DFT results

| formula | case | functional | remark | mean optical permittivity |
|---|---|---|---|---|
| tetragonal P42/nmc Hf₀.₅Zr₀.₅O₂ co-doped with Al on 6.25% of cation sites and F on 3.12% of anion sites | stress-free, one quasi-random Hf15Zr15Al2O62F2 cell | DFT-r2SCAN | not checked against measurements; the tetragonal cell is distorted, and is tetragonal only on average | 4.70 |
| Si,Ce-codoped polar orthorhombic Hf₀.₅Zr₀.₅O₂ (Pca2₁) with 3.12% Si and 3.12% Ce on the cation sites | stress-free, one quasi-random Hf15Zr15SiCeO64 cell | DFT-HSE06 | not checked against measurements | 4.56 |
| HfO₂ in the monoclinic P21/c phase with cation-site fractions of 3.12% La and 3.12% Y and a compensating O-site vacancy fraction of 1.56% | stress-free, one quasi-random Hf30LaYO63 cell | DFT-r2SCAN | not checked against measurements | 4.51 |
| Ca,Nb-codoped polar orthorhombic ZrO₂ (Pca2₁) with 6.25% Ca and 12.5% Nb on the cation sites | stress-free, one quasi-random Zr26Nb4Ca2O64 cell | DFT (LDA) | not checked against measurements | 5.62 |
| Mg,W-codoped polar orthorhombic ZrO₂ (Pca2₁) with 6.25% Mg and 6.25% W on the cation sites | stress-free, one quasi-random Zr28Mg2W2O64 cell | r2SCAN+rVV10 | not checked against measurements | 5.09 |
| monoclinic (P21/c) Hf0.75Zr0.25O2 with Ga on 12.5% of the cation sites and compensating vacancies on 3.12% of the O sites | stress-free, one quasi-random Hf21Zr7Ga4O62 cell | DFT-PBEsol | not checked against measurements | 4.90 |
| P42/nmc HfO₂ with S replacing 3.12% of the anions | stress-free, Hf32O62S2 cell | DFT-PBEsol | not checked against measurements; the tetragonal cell is distorted, and is tetragonal only on average | 5.33 |
| Ca-doped, O-deficient tetragonal Hf₀.₂₅Zr₀.₇₅O₂ (P42/nmc) with Ca on 6.25% of cation sites and compensating vacancies on 3.12% of O sites | stress-free, one quasi-random Zr23Hf7Ca2O62 cell | DFT-r2SCAN | not checked against measurements; the tetragonal cell is distorted, and is tetragonal only on average | 4.85 |
| monoclinic (P21/c) ZrO2 with Y on 3.12% of the cation sites and H on 1.56% of the anion sites | stress-free, one quasi-random Zr31YO63H cell | DFT (LDA) | not checked against measurements | 5.27 |
| ZrO₂ (polar orthorhombic, No. 29) doped with Sc on 6.25% of cation sites and Cl on 3.12% of anion sites | stress-free, one quasi-random Zr30Sc2O62Cl2 cell | DFT-PBEsol | not checked against measurements | 5.55 |
| Ba,W-codoped polar orthorhombic HfO₂ (Pca2₁) with 3.12% Ba and 3.12% W on the cation sites | stress-free, one quasi-random Hf30BaWO64 cell | DFT-r2SCAN | not checked against measurements | 4.77 |
| polar orthorhombic (Pca21) ZrO2 with Y on 3.12% of the cation sites and Cl on 1.56% of the anion sites | stress-free, one quasi-random Zr31YO63Cl cell | DFT-PBEsol | not checked against measurements | 5.52 |
| Hf₀.₅Zr₀.₅O₂ (polar orthorhombic, No. 29) doped with Y on 6.25% of cation sites and H on 3.12% of anion sites | stress-free, one quasi-random Hf15Zr15Y2O62H2 cell | r2SCAN+rVV10 | not checked against measurements | 4.86 |
| tetragonal P42/nmc Hf₀.₅Zr₀.₅O₂ co-doped with La on 6.25% of cation sites and Cl on 3.12% of anion sites | stress-free, one quasi-random Hf15Zr15La2O62Cl2 cell | DFT (LDA) | not checked against measurements; the tetragonal cell is distorted, and is tetragonal only on average | 5.34 |
| tetragonal (P42/nmc) Hf0.5Zr0.5O2 with La on 3.12% of the cation sites and H on 1.56% of the anion sites | stress-free, one quasi-random Zr16Hf15LaO63H cell | DFT (LDA) | not checked against measurements | 5.41 |
| Sc-doped, O-deficient tetragonal ZrO₂ (P42/nmc) with Sc on 12.5% of cation sites and compensating vacancies on 3.12% of O sites | clamped to the polar phase's (111) plane at 0% biaxial strain, in its own lowest orientation, one quasi-random Zr28Sc4O62 cell | r2SCAN+rVV10 | not checked against measurements | 5.02 |
| tetragonal (P42/nmc) HfO2 with Lu on 6.25% of the cation sites and compensating vacancies on 1.56% of the O sites | clamped to the polar phase's (111) plane at -2% biaxial strain, in its own lowest orientation, one quasi-random Hf30Lu2O63 cell | DFT (LDA) | not checked against measurements; the tetragonal cell is distorted, and is tetragonal only on average | 5.13 |
| ZrO₂ in the tetragonal P42/nmc phase with 6.25% tin substitution on the cation sublattice | clamped to the polar phase's (111) plane at +2% biaxial strain, in its own lowest orientation, one quasi-random Zr30Sn2O64 cell | DFT-r2SCAN | not checked against measurements; the tetragonal cell is distorted, and is tetragonal only on average | 4.97 |
| HfO₂ in the monoclinic P21/c phase with cation-site fractions of 12.5% La and 6.25% Si and a compensating O-site vacancy fraction of 3.12% | stress-free, one quasi-random Hf26La4Si2O62 cell | DFT (LDA) | not checked against measurements; a more distorted form of the stress-free monoclinic phase is lower | 4.80 |
| Hf₀.₅Zr₀.₅O₂ (polar orthorhombic, No. 29) doped with Gd on 12.5% of cation sites and F on 6.25% of anion sites | stress-free, one quasi-random Hf14Zr14Gd4O60F4 cell | DFT-r2SCAN | not checked against measurements | 4.66 |
| C-doped tetragonal (P42/nmc) ZrO₂ with C on 3.12% of anion sites and charge-compensating O vacancies on 3.12% of O sites | stress-free, Zr32C2O60 cell | r2SCAN+rVV10 | not checked against measurements | 5.39 |
| Ho-doped, O-deficient tetragonal ZrO₂ (P42/nmc) with Ho on 12.5% of cation sites and compensating vacancies on 3.12% of O sites | stress-free, one quasi-random Zr28Ho4O62 cell | DFT-PBEsol | not checked against measurements | 5.42 |
| Sc/V co-doped tetragonal Hf₀.₅Zr₀.₅O₂ (P42/nmc) with 9.38% Sc and 9.38% V on the cation sites | stress-free, one quasi-random Hf13Zr13Sc3V3O64 cell | r2SCAN+rVV10 | not checked against measurements; the tetragonal cell is distorted, and is tetragonal only on average | 5.08 |
| tetragonal P42/nmc ZrO₂ co-doped with Y on 6.25% of cation sites and H on 3.12% of anion sites | stress-free, one quasi-random Zr30Y2O62H2 cell | r2SCAN+rVV10 | not checked against measurements | 5.07 |
| monoclinic (P21/c) ZrO₂ with S on 1.56% of the anion sites | stress-free, Zr32O63S cell | DFT-PBEsol | not checked against measurements | 5.46 |
| Y/W co-doped tetragonal HfO₂ (P42/nmc) with 12.5% Y and 6.25% W on the cation sites | stress-free, one quasi-random Hf26Y4W2O64 cell | DFT-HSE06 | not checked against measurements; the tetragonal cell is distorted, and is tetragonal only on average | 4.44 |
| polar orthorhombic (Pca21) HfO2 with Y on 9.38% of the cation sites and V on 9.38% of the cation sites | stress-free, one quasi-random Hf26Y3V3O64 cell | DFT (LDA) | not checked against measurements | 5.51 |
| monoclinic (P21/c) ZrO2 with Si on 3.12% of the cation sites and Ti on 3.12% of the cation sites | stress-free, one quasi-random Zr30SiTiO64 cell | DFT-r2SCAN | not checked against measurements | 4.83 |
| (Y, P) co-doped monoclinic Hf₀.₅Zr₀.₅O₂ (P21/c) with 3.12% Y and 3.12% P on the cation sites | stress-free, one quasi-random Hf15Zr15YPO64 cell | DFT-r2SCAN | not checked against measurements | 4.60 |
| Al,Gd-codoped t-Hf₀.₅Zr₀.₅O₂ (P42/nmc) with 3.12% Al and 3.12% Gd on the cation sublattice and 1.56% of O sites vacant for charge compensation | stress-free, one quasi-random Hf15Zr15AlGdO63 cell | DFT-r2SCAN | not checked against measurements; the tetragonal cell is distorted, and is tetragonal only on average | 4.80 |
| Pca2₁ ZrO₂:C (1.56% anion-site substitution, 1.56% of O sites vacant for charge compensation) | stress-free, Zr32CO62 cell | DFT-PBEsol | not checked against measurements | 5.68 |
| cation-anion co-doped m-Hf₀.₅Zr₀.₅O₂ (P21/c), Al on 6.25% of cation sites, Cl on 3.12% of anion sites | stress-free, one quasi-random Hf15Zr15Al2O62Cl2 cell | r2SCAN+rVV10 | not checked against measurements | 4.65 |